DFT results

HSE03 gives Y3Pt8Cu [P1] a near-Fermi-level density of states (DOS, window half-width ≈ 0.4 eV) of 0.464 states/eV per atom.
r²SCAN gives a neutral missing Si atom (site 2 of 5) in GeSi4 [I-4m2, #119] (supercell size: 50 atoms) a net magnetic moment of the simulation cell (spin only) of 1.997 μB and a maximum local spin moment of 0.139 μB.